First-principles data

According to r2SCAN meta-GGA, zinc monoxide (Pbca, orthorhombic) has a minimum zinc–oxygen bond distance d_min of 1.94 Å.

According to r2SCAN meta-GGA, the silver magnesium fluoride Ag2MgF4 (I4/mmm, tetragonal) has a minimum magnesium–fluorine bond distance d_min of 1.94 Å and a minimum silver–fluorine bond distance d_min of 2.29 Å.